* KCuF$_{4}$ (Cmc2$_{1}$, no. 36): r2SCAN+rVV10 formation energy -2.22 eV/atom